First-principles data

Gd2NpN4 (No. 55) was studied in DFT-r2SCAN, where its maximum sphere-projected spin moment equals 6.88 μB and its stabilization energy of the best altermagnetic state over the best competing magnetic state equals -2.7 meV per magnetic atom.